Task: estimate the PBE+D3(BJ) result for W2MoPtTe8 in Pm (remark: doubtful: the cell and its end members may not have kept one structure).
Answer: energy of mixing from WMoTe4 and WPtTe4 in the P21/m structure 36.27 meV/atom